Simulation summary

compound & space group & case & functional & remark & result & expt. \\
\hline
double perovskite Ca2MnReO6 & P21/c & - & r2SCAN+U & the magnetic order is undecided & net magnetic moment μ 0.40 μB/atom & - \\
Zr2Ni6Cu & C2/m & (130) surface, no spin & r2SCAN meta-GGA & - & E$_{surf}$ 2.27 J m⁻² & - \\
lithium samarium molybdate (100) surface & #13 & - & r2SCAN meta-GGA & perhaps lowered by a distortion & E$_{surf}$ 0.52 J m⁻² & - \\
LaAgAl6 & P4/mmm & - & r2SCAN meta-GGA & - & mass per unit volume 4.18 g/cc; decomposition energy ΔE$_d$ (compound minus competing phases) 32 meV atom⁻¹; cohesive energy 3.81 eV atom⁻¹; density of states at the Fermi level 0.25 per eV per atom & - \\
ZnInAsTe & R3m & - & mBJ & - & calculated minimum direct gap minus fundamental gap with the modified Becke–Johnson potential 0.00 eV & - \\
InTi$_4$N$_3$ & #194 & - & r2SCAN meta-GGA & - & shear modulus G 143 GPa; Young modulus 348 GPa & - \\
Hf$_2$ZnN & #63 & - & r2SCAN+rVV10 & - & bulk modulus B 169 GPa & - \\
La$_2$Rh$_4$In$_3$ & #64 & - & r2SCAN meta-GGA & - & mass per unit volume 9.25 g/cc; decomposition energy ΔE$_d$ (compound minus competing phases) -21 meV atom⁻¹; cohesive energy 4.82 eV atom⁻¹; density of states at the Fermi level 0.42 per eV per atom & - \\
Ti$_6$RhGa$_5$ & #123 & - & r2SCAN meta-GGA & the magnetic order is undecided & net magnetic moment μ 0.06 μB/atom & - \\
CaCdSi$_2$P$_4$ (101) surface & #82 & - & r2SCAN meta-GGA & perhaps lowered by a distortion & E$_{surf}$ 0.79 J m⁻² & - \\
Mg$_2$ZnSeS$_2$ & #36 & - & r2SCAN, quasi-harmonic to first order & - & α$_V$/3 at 300 K (r2SCAN) 6.1 10⁻⁶/K; average linear thermal expansion coefficient from 300 to 1000 K calculated with r2SCAN 7.0 10⁻⁶/K; r2SCAN Grüneisen parameter γ at 300 K 0.68; r2SCAN thermal pressure coefficient at 300 K 1.11 MPa/K & - \\
magnesium thioaluminate & #66 & - & time-dependent r2SCAN & - & energy of the dominant peak in the electron energy-loss spectrum from time-dependent DFT 19.0 eV & - \\
HfTi$_2$Ge & #63 & - & r2SCAN meta-GGA & - & maximum local magnetic moment 0.62 μ_B; saturation magnetisation μ_0M_s 0.00 T; magnitude of the spin polarization at the Fermi level 0.00 %; energy of the lowest non-ferromagnetic order relative to the ferromagnetic state -16 meV per magnetic atom & - \\
Nb$_6$InSb (221) surface & #200 & - & r2SCAN meta-GGA & - & E$_{surf}$ 2.04 J m⁻² & - \\
permingeatite (Cu$_3$SbSe$_4$) & - & - & r2SCAN meta-GGA & - & formation energy per atom -0.23 eV atom⁻¹ & formation enthalpy = -178.6 kJ/mol (298 K, EMF) \\
KCuMg3V3O12 & C2/c & - & r2SCAN+U & - & atomic volume 12.3 Å^3/atom & - \\
Ga$_8$GeO$_{14}$ (013) surface & #26 & - & r2SCAN meta-GGA & perhaps lowered by a distortion & E$_{surf}$ 1.21 J m⁻² & - \\
orthorhombic nickel germanide & - & - & r2SCAN+rVV10 & - & mass per unit volume 8.29 g/cc; decomposition energy ΔE$_d$ (compound minus competing phases) -41 meV atom⁻¹; cohesive energy 4.77 eV atom⁻¹; density of states at the Fermi level 0.28 per eV per atom & - \\
NiHfBr$_6$ & #163 & - & HSE06+D3 & without scattering by spins & a-axis lattice thermal conductivity at 300 K (BTE, HSE06) 1.90 W/m-K; lattice thermal conductivity κ$_b$ at 300 K from HSE06 BTE calculations 1.90 W/m-K; lattice part of the thermal conductivity parallel to c at 300 K (Boltzmann transport theory, HSE06 hybrid DFT) 0.64 W/m-K; lattice thermal conductivity along the most conductive direction at 300 K from the Boltzmann transport equation with HSE06 1.90 W/m-K; HSE06-BTE average κ$_{lat}$ at 300 K with no isotope scattering 1.48 W/m-K & - \\
HoMnAl & #74 & - & r2SCAN meta-GGA & 4f moments left out & net magnetic moment μ 0.00 μB/atom & - \\
LiSc$_3$Rh$_4$ & #166 & - & r2SCAN meta-GGA & - & net magnetic moment μ 0.00 μB/atom & - \\
vanadium(III) fluoride & #167 & - & r2SCAN meta-GGA & - & net magnetic moment μ 0.50 μB/atom & - \\
ZnBe2S3 & Fdd2 & (132) surface & r2SCAN meta-GGA & - & E$_{surf}$ 0.62 J m⁻² & - \\
Pb9(ClO4)2F16 & R-3 & (01-12) surface & r2SCAN+rVV10 & - & E$_{surf}$ 0.44 J m⁻² & - \\
Ni$_4$InSb & #187 & - & r2SCAN+rVV10 & - & bulk modulus B 169 GPa & - \\
Ni$_2$Ge$_3$O$_8$ & #166 & - & r2SCAN+U & - & shear modulus G 82 GPa; Young modulus 203 GPa & - \\
wurtzite-derived Zn$_3$WN$_4$ & - & - & HSE06 hybrid DFT & - & atomic volume 12.3 Å^3/atom & - \\
CoPd$_2$F$_9$ & #147 & - & HSE06 hybrid DFT & - & calculated E$_g$ 1.80 eV & - \\
Sc$_6$In$_2$O (111) surface & #225 & - & r2SCAN meta-GGA & - & workfunction 3.82 eV & - \\
Nd$_2$Cu$_2$Hg & #65 & - & rev-vdW-DF2 & - & mass per unit volume 9.10 g/cc; decomposition energy ΔE$_d$ (compound minus competing phases) 1 meV atom⁻¹; density of states at the Fermi level 0.84 per eV per atom & - \\
lanthanum tantalate & #57 & - & r2SCAN+rVV10 & - & mass per unit volume 7.75 g/cc; decomposition energy ΔE$_d$ (compound minus competing phases) 21 meV atom⁻¹; cohesive energy 7.54 eV atom⁻¹ & - \\
CaPtGe$_2$ & #71 & - & r2SCAN meta-GGA & - & mass per unit volume 8.02 g/cc; decomposition energy ΔE$_d$ (compound minus competing phases) -22 meV atom⁻¹; cohesive energy 4.67 eV atom⁻¹; density of states at the Fermi level 0.29 per eV per atom & - \\